LiZnInAsP in Pmm2 by r²SCAN -> lightest principal electron mass 0.08 m_e, largest principal value of the conduction-band effective mass tensor 0.11 m_e, electron DOS mass 0.09 m_e, splitting between the lowest and next conduction bands at the conduction band minimum 0.74 eV, smallest vertical gap to the next band up among states near the conduction band edge 0.67 eV, energy separation between the CBM and the opposite-spin conduction band edge 0.00 eV